Task: estimate the ωB97M-V/SMD//B3LYP-D4 result for the aqueous cleavage of the Si-O bond of Si(OH)2(O⁻)-OSiH3 (a cluster model of SiO2 in an alkali) by OH⁻ (extra explicit waters: 3, etchant: 1 M, mechanism: associative) (remark: this method missed its lab check; continuum solvation is poor at so high a charge).
Answer: largest free energy barrier at 25 °C measured from the reactants or any preceding minimum 53.5 kJ/mol, decadic logarithm of the Eyring–Polanyi rate per bond in s⁻¹ at 25 °C with etchant at 1 mol dm⁻³ 3.4 and log10 of the bimolecular Eyring rate constant per bond (L mol⁻¹ s⁻¹, 25 °C, dilute limit) 3.4

Q: What does r2SCAN-D4/SMD//B3LYP-D4 give for the aqueous cleavage of the Si-N bond of Si(NH2)2-NH in the ring Si(NH2)2NH(SiH2NH) (a cluster model of silicon nitride) by HF with H3O⁺ (3 further explicit waters, etchant at 1 mol/L, its parts already together, an alternative to the lowest path found, associative path) (remark: this method missed its lab check; ωB97M-V's Si-N barriers are far below those from measured etch rates)?
A: The largest free energy barrier at 25 °C measured from the reactants or any preceding minimum is 19.0 kJ/mol.

Task: estimate the ωB97M-V/SMD//B3LYP-D4 result for the cleavage of the Si-N bond in Si(OH)3-NH2 (a Si3N4 model cluster) by aqueous F⁻ (no further explicit waters, etchant at 1 mol/L, associative path) (remark: this method missed its lab check; with so few waters the separated reactants lie too high, so the etchant seems too reactive; ωB97M-V's Si-N barriers are far below those from measured etch rates).
Answer: largest free energy barrier at 25 °C measured from the reactants or any preceding minimum 53.3 kJ/mol, decadic logarithm of the Eyring–Polanyi rate per bond in s⁻¹ at 25 °C with etchant at 1 mol dm⁻³ 3.5 and log10 of the bimolecular Eyring rate constant per bond (L mol⁻¹ s⁻¹, 25 °C, dilute limit) 8.9

Task: estimate the ωB97M-V/SMD//B3LYP-D4 result for aqueous-phase, H2PO4⁻-mediated Si–N hydrolysis of the SiN_x cluster model Si(NHSiH3)2F-NHSiH3 (extra explicit waters: 3, etchant: 1 M, mechanism: associative) (remark: this method missed its lab check; ωB97M-V's Si-N barriers are far below those from measured etch rates).
Answer: largest free energy barrier at 25 °C measured from the reactants or any preceding minimum 47.2 kJ/mol, decadic logarithm of the Eyring–Polanyi rate per bond in s⁻¹ at 25 °C with etchant at 1 mol dm⁻³ 4.5 and log10 of the bimolecular Eyring rate constant per bond (L mol⁻¹ s⁻¹, 25 °C, dilute limit) 4.5

Q: What does DLPNO-CCSD(T)/CBS//B3LYP-D4 plus ωB97M-V/SMD solvation give for hydrolytic Si–N scission by the acid H3O⁺(aq) in a Si(OH)3-NH2 cluster representing silicon nitride (no further explicit waters, etchant at 1 mol/L, associative path) (remark: this method missed its lab check; with so few waters the separated reactants lie too high, so the etchant seems too reactive; ωB97M-V's Si-N barriers are far below those from measured etch rates)?
A: The largest free energy barrier at 25 °C measured from the reactants or any preceding minimum is 73.4 kJ/mol and the decadic logarithm of the Eyring–Polanyi rate per bond in s⁻¹ at 25 °C with etchant at 1 mol dm⁻³ is -0.1.

Q: What does LC-ωPBE-D3(BJ)/SMD//B3LYP-D4 give for the aqueous-phase reaction of H2O with SiH2(OH)-SiF3 (Si cluster model) that breaks the Si-Si bond (associative reaction in pure water with 3 more waters included explicitly, alternative to the lowest route found) (remark: this method missed its lab check; the vibrations don't confirm a saddle)?
A: The largest free energy barrier at 25 °C measured from the reactants or any preceding minimum is 66.1 kJ/mol.

Q: What does ωB97M-V/SMD//B3LYP-D4 give for the Ge(SiH3)3-H + CH3CO3H reaction in water (Ge-H bond oxidation, SiGe cluster model) (oxidation in a single elementary step, 1 molar etchant, 3 more waters included explicitly) (remark: this method missed its lab check; B3LYP-D4 and ωB97M-V disagree, so the saddle may be misplaced; probably too high, as this functional overestimates saddles with a long O-O bond; ωB97M-V's barriers for Ge and SiGe are far above those from measured etch rates)?
A: The largest free energy barrier at 25 °C measured from the reactants or any preceding minimum is 127.0 kJ/mol, the decadic logarithm of the Eyring–Polanyi rate per bond in s⁻¹ at 25 °C with etchant at 1 mol dm⁻³ is -9.5 and the log10 of the bimolecular Eyring rate constant per bond (L mol⁻¹ s⁻¹, 25 °C, dilute limit) is -9.5.

Q: What does r2SCAN-D4/SMD//B3LYP-D4 give for Si-Cl bond breaking in Si(OH)3-Cl (etchant: HF, solvent: water) (3 more waters included explicitly, 1 mol dm⁻³ etchant, proceeds directly with no adduct) (remark: this method missed its lab check)?
A: The largest free energy barrier at 25 °C measured from the reactants or any preceding minimum is 41.0 kJ/mol and the decadic logarithm of the Eyring–Polanyi rate per bond in s⁻¹ at 25 °C with etchant at 1 mol dm⁻³ is 5.6.

Task: estimate the ωB97M-V/SMD//B3LYP-D4 result for the aqueous oxidation of the Ge-Si bond of GeHF2-SiH3 (a cluster model of SiGe) by H2O2 (3 further explicit waters, etchant at 1 mol/L, an alternative to the lowest path found, multistep oxidation) (remark: this method missed its lab check; rough, as a constrained structure stands in for a saddle; ωB97M-V's barriers for Ge and SiGe are far above those from measured etch rates).
Answer: largest free energy barrier at 25 °C measured from the reactants or any preceding minimum 91.6 kJ/mol

Q: What does ωB97M-V/C-PCM//B3LYP-D4 give for the aqueous cleavage of the Ga-As bond of GaCl2(H2O)-AsH2 (a cluster model of GaAs) by OH⁻ (3 further explicit waters, etchant at 1 mol/L, hydrolysis) (remark: this method missed its lab check; the metal has fewer neighbors than in many solids, so may react far more easily than its film; the metal may hold too few waters; ωB97M-V's barriers on metals are below measured ones)?
A: The largest free energy barrier at 25 °C measured from the reactants or any preceding minimum is 98.2 kJ/mol and the decadic logarithm of the Eyring–Polanyi rate per bond in s⁻¹ at 25 °C with etchant at 1 mol dm⁻³ is -4.4.

Q: What does DLPNO-CCSD(T)/CBS//B3LYP-D4 plus ωB97M-V/SMD solvation give for the aqueous cleavage of the Si-Sb bond of SiH2(OH)-SbH2 (a cluster model of antimony-doped silicon) by F⁻ (3 further explicit waters, etchant at 1 mol/L, associative path) (remark: this method missed its lab check)?
A: The largest free energy barrier at 25 °C measured from the reactants or any preceding minimum is 47.8 kJ/mol and the decadic logarithm of the Eyring–Polanyi rate per bond in s⁻¹ at 25 °C with etchant at 1 mol dm⁻³ is 4.4.

Task: estimate the ωB97M-V/SMD//B3LYP-D4 result for the splitting of the Ge–Ge bond of the SiGe model cluster GeH(SiH3)2-GeH3 in water with HF2⁻ as the etching species (3 extra explicit H2O, [etchant] = 1 M, direct, adduct-free alternative to the lowest pathway found) (remark: this method missed its lab check; ωB97M-V's barriers for Ge and SiGe are far above those from measured etch rates).
Answer: largest free energy barrier at 25 °C measured from the reactants or any preceding minimum 167.6 kJ/mol

Q: What does LC-ωPBE-D3(BJ)/SMD//B3LYP-D4 give for the wet chemical oxidation of the Si-Si bond in silicon (cluster model SiH2(OH)-SiH2OH) by aqueous HO2⁻ (3 additional explicit water molecules, 1 M etchant, stepwise oxidation) (remark: this method missed its lab check)?
A: The largest free energy barrier at 25 °C measured from the reactants or any preceding minimum is 58.0 kJ/mol and the decadic logarithm of the Eyring–Polanyi rate per bond in s⁻¹ at 25 °C with etchant at 1 mol dm⁻³ is 2.6.

Task: estimate the PBE0-D3(BJ)/SMD//B3LYP-D4 result for the aqueous oxidation of the Si-Si bond of SiH(OH)-SiH2 in the ring SiH(OH)(SiH2)3 (a cluster model of amorphous silicon) by peracetic acid (3 additional explicit water molecules, 1 M etchant, stepwise oxidation) (remark: this method missed its lab check).
Answer: largest free energy barrier at 25 °C measured from the reactants or any preceding minimum 64.5 kJ/mol and decadic logarithm of the Eyring–Polanyi rate per bond in s⁻¹ at 25 °C with etchant at 1 mol dm⁻³ 1.5

Task: estimate the PBE0-D3(BJ)/SMD//B3LYP-D4 result for the silicon nitride wet-etch step in which water, aided by H3PO4, cleaves the Si-N bond of the model cluster Si(NH2)2(OH)-NH2 in aqueous solution (3 additional H2O treated explicitly, etchant at 1 mol dm⁻³, associative route as a second alternative to the lowest found) (remark: this method missed its lab check; ωB97M-V's Si-N barriers are far below those from measured etch rates).
Answer: largest free energy barrier at 25 °C measured from the reactants or any preceding minimum 35.6 kJ/mol

Task: estimate the DLPNO-CCSD(T)/CBS//B3LYP-D4 plus ωB97M-V/SMD solvation result for the hydrolysis of the Si–C bond of SiF3-CH3 (a low-k organosilicate cluster model) in aqueous solution (associative reaction in pure water with 3 more waters included explicitly, alternative to the lowest route found) (remark: this method missed its lab check).
Answer: largest free energy barrier at 25 °C measured from the reactants or any preceding minimum 166.9 kJ/mol

Task: estimate the PBE0-D3(BJ)/SMD//B3LYP-D4 result for the aqueous cleavage of the Si-O bond of Si(OSiH3)2F-OSiH3 (a cluster model of SiO2) by two HF (3 further explicit waters, etchant at 1 mol/L, its parts already together, associative path) (remark: this method missed its lab check).
Answer: largest free energy barrier at 25 °C measured from the reactants or any preceding minimum 65.8 kJ/mol and log₁₀(k_TST/s⁻¹) per bond (25 °C, [preassociated etchant] = 1 M) 1.3

Task: estimate the PBE0-D3(BJ)/SMD//B3LYP-D4 result for the aqueous cleavage of the Hf-O bond of Hf(OH)3-OY(OH)2(H2O) (a cluster model of doped or mixed HfO2) by acid hydrolysis with H3O⁺ (microsolvated by 3 additional H2O, c(etchant) = 1 mol/L, bond hydrolysis) (remark: this method missed its lab check; the metal has fewer neighbors than in many solids, so may react far more easily than its film; the metal may hold too few waters; ωB97M-V's barriers on metals are below measured ones; forms with a further bridge, which can be much lower, were left out).
Answer: largest free energy barrier at 25 °C measured from the reactants or any preceding minimum 38.2 kJ/mol and decadic logarithm of the Eyring–Polanyi rate per bond in s⁻¹ at 25 °C with etchant at 1 mol dm⁻³ 6.1

Task: estimate the ωB97M-V/C-PCM//B3LYP-D4 result for B-O bond cleavage in B(OH)F-OSi(OH)3 (a borosilicate glass cluster model) by HF with H3O⁺ in aqueous solution (associative mechanism, not the lowest pathway located, 3 additional explicit waters, preformed etchant complex at 1 mol/L) (remark: this method missed its lab check; rough, as a constrained structure stands in for a saddle).
Answer: largest free energy barrier at 25 °C measured from the reactants or any preceding minimum 49.0 kJ/mol

Q: What does ωB97M-V/C-PCM//B3LYP-D4 give for the aqueous cleavage of the Si-O bond of Si(OH)3-OH by HF with H3PO4 (microsolvated by 3 additional H2O, c(preassociated etchant) = 1 mol/L, associative path) (remark: this method missed its lab check)?
A: The largest free energy barrier at 25 °C measured from the reactants or any preceding minimum is 64.8 kJ/mol and the log₁₀(k_TST/s⁻¹) per bond (25 °C, [preassociated etchant] = 1 M) is 1.4.

Task: estimate the ωB97M-V/C-PCM//B3LYP-D4 result for the aqueous cleavage of the Si-Si bond of Si(SiH3)F2-SiH3 (a cluster model of silicon) by H2F3⁻ (3 further explicit waters, etchant at 1 mol/L, an alternative to the lowest path found, associative path) (remark: this method missed its lab check; rough, as a constrained structure stands in for a saddle).
Answer: largest free energy barrier at 25 °C measured from the reactants or any preceding minimum 83.8 kJ/mol

Q: What does DLPNO-CCSD(T)/CBS//B3LYP-D4 plus ωB97M-V/SMD solvation give for the wet chemical oxidation of the Si-Si bond in silicon (cluster model Si(SiH3)F2-SiH3) by aqueous ClO⁻ (3 additional explicit water molecules, 1 M etchant, stepwise oxidation) (remark: this method missed its lab check; rough, as its top isn't a saddle)?
A: The Gibbs energy of activation at 25 °C taken as the largest increase from the reactants or any preceding minimum on or off the reaction path is 41.0 kJ/mol and the decadic logarithm of the Eyring–Polanyi rate per bond in s⁻¹ at 25 °C with etchant at 1 mol dm⁻³ is 5.6.

Q: What does LC-ωPBE-D3(BJ)/SMD//B3LYP-D4 give for the aqueous cleavage of the Ge-H bond of Ge(GeH3)(OH)2-H (a cluster model of germanium) by F⁻ (3 further explicit waters, etchant at 1 mol/L, associative path) (remark: this method missed its lab check; ωB97M-V's barriers for Ge and SiGe are far above those from measured etch rates)?
A: The largest free energy barrier at 25 °C measured from the reactants or any preceding minimum is 154.1 kJ/mol and the decadic logarithm of the Eyring–Polanyi rate per bond in s⁻¹ at 25 °C with etchant at 1 mol dm⁻³ is -14.2.

Task: estimate the PBE0-D3(BJ)/SMD//B3LYP-D4 result for the aqueous cleavage of the Sn-O bond of Sn(OH)3-OGa(OH)2(H2O) (a cluster model of an oxide of In, Ga, Zn or Sn, such as IGZO or ITO) by HF (1 M etchant, 3 more waters treated explicitly, bond from the metal to the incoming group forms first) (remark: this method missed its lab check; the metal has fewer neighbors than in many solids, so may react far more easily than its film; the metal may hold too few waters; ωB97M-V's barriers on metals are below measured ones; forms with a further bridge, which can be much lower, were left out).
Answer: largest free energy barrier at 25 °C measured from the reactants or any preceding minimum 48.8 kJ/mol and decadic logarithm of the Eyring–Polanyi rate per bond in s⁻¹ at 25 °C with etchant at 1 mol dm⁻³ 4.2

Task: estimate the LC-ωPBE-D3(BJ)/SMD//B3LYP-D4 result for the attack of HF2⁻ on Si(OH)3-CH(SiH3)2 (a cluster representing SiC or SiCO) with Si–C cleavage in water (extra explicit waters: 3, etchant: 1 M, mechanism: associative) (remark: this method missed its lab check).
Answer: largest free energy barrier at 25 °C measured from the reactants or any preceding minimum 136.8 kJ/mol and decadic logarithm of the Eyring–Polanyi rate per bond in s⁻¹ at 25 °C with etchant at 1 mol dm⁻³ -11.2

Task: estimate the ωB97M-V/SMD//B3LYP-D4 result for the aqueous cleavage of the Si-O bond of SiF3-OSO2OH (a cluster model of SiO2 in sulfuric acid) by water (in neat water with 3 additional explicit waters, associative route) (remark: this method missed its lab check).
Answer: largest free energy barrier at 25 °C measured from the reactants or any preceding minimum 15.9 kJ/mol and log10 of the pseudo-first-order Eyring rate constant per bond in s⁻¹ at 25 °C in pure water 10.0

Task: estimate the r2SCAN-D4/SMD//B3LYP-D4 result for the reaction in which HF2⁻ cleaves the Nb–N bond of NbO(OH)2-NHNbO(OH)2, a model fragment of an oxidised niobium nitride surface, in an aqueous medium (1 M etchant, 3 more waters treated explicitly, bond from the metal to the incoming group forms first) (remark: this method missed its lab check; the metal has fewer neighbors than in many solids, so may react far more easily than its film; the metal may hold too few waters; ωB97M-V's barriers on metals are below measured ones; forms with a further bridge, which can be much lower, were left out).
Answer: largest free energy barrier at 25 °C measured from the reactants or any preceding minimum 28.1 kJ/mol and decadic logarithm of the Eyring–Polanyi rate per bond in s⁻¹ at 25 °C with etchant at 1 mol dm⁻³ 7.9

Task: estimate the ωB97M-V/C-PCM//B3LYP-D4 result for the silicon nitride wet-etch step in which water, aided by H3PO4, cleaves the Si-N bond of the model cluster Si(NHSiH3)(NH2)2-NHSiH3 in aqueous solution (extra explicit waters: 3, etchant: 1 M, mechanism: associative) (remark: this method missed its lab check; probably overstates the barrier, as another protonated group would leave first; ωB97M-V's Si-N barriers are far below those from measured etch rates).
Answer: largest free energy barrier at 25 °C measured from the reactants or any preceding minimum 52.3 kJ/mol and decadic logarithm of the Eyring–Polanyi rate per bond in s⁻¹ at 25 °C with etchant at 1 mol dm⁻³ 3.6

Task: estimate the PBE0-D3(BJ)/SMD//B3LYP-D4 result for Ge–F bond cleavage in [GeF4–F]⁻ via acid hydrolysis with aqueous H3O⁺ (extra explicit waters: 3, etchant: 1 M, mechanism: associative) (remark: this method missed its lab check).
Answer: largest free energy barrier at 25 °C measured from the reactants or any preceding minimum 57.0 kJ/mol and decadic logarithm of the Eyring–Polanyi rate per bond in s⁻¹ at 25 °C with etchant at 1 mol dm⁻³ 2.8

Task: estimate the ωB97M-V/C-PCM//B3LYP-D4 result for aqueous-phase scission of the silicon–germanium bond in SiH2(GeH3)-GeH3 (a molecular model for SiGe) by H3PO4 (3 more waters included explicitly, 1 mol dm⁻³ etchant, proceeds directly with no adduct) (remark: this method missed its lab check; ωB97M-V's barriers for Ge and SiGe are far above those from measured etch rates).
Answer: largest free energy barrier at 25 °C measured from the reactants or any preceding minimum 119.5 kJ/mol and decadic logarithm of the Eyring–Polanyi rate per bond in s⁻¹ at 25 °C with etchant at 1 mol dm⁻³ -8.1

Task: estimate the r2SCAN-D4/SMD//B3LYP-D4 result for the aqueous Ge–Si oxidation reaction between H2O2 and the GeH(OH)2–SiH3 molecular cluster model of SiGe (3 additional explicit water molecules, 1 M etchant, stepwise oxidation) (remark: this method missed its lab check; ωB97M-V's barriers for Ge and SiGe are far above those from measured etch rates).
Answer: largest free energy barrier at 25 °C measured from the reactants or any preceding minimum 71.3 kJ/mol and decadic logarithm of the Eyring–Polanyi rate per bond in s⁻¹ at 25 °C with etchant at 1 mol dm⁻³ 0.3

Task: estimate the LC-ωPBE-D3(BJ)/SMD//B3LYP-D4 result for the hydrolytic cleavage of the Si–N bond of Si(NH2)2-NH in the cyclic silicon nitride cluster Si(NH2)2NH(SiH2NH)2 by aqueous acid (H3O⁺) (extra explicit waters: 3, etchant: 1 M, mechanism: associative) (remark: this method missed its lab check; probably overstates the barrier, as another protonated group would leave first; another path, with a much lower barrier, may be taken instead; ωB97M-V's Si-N barriers are far below those from measured etch rates).
Answer: largest free energy barrier at 25 °C measured from the reactants or any preceding minimum 64.5 kJ/mol and decadic logarithm of the Eyring–Polanyi rate per bond in s⁻¹ at 25 °C with etchant at 1 mol dm⁻³ 1.5